Simulation summary

ωB97M-V/SMD//B3LYP-D4 with 12 explicit outer waters gives [Fe(C2H4N4)(OH)(H2O)4]²⁺(aq) (octahedral, sextet, ligand bound by 1 ring N, protonated at ring N; ligand, in any protonation state: 3-amino-1,2,4-triazole) a combined IAO charge of all outer-sphere H2O molecules of 0.54 e.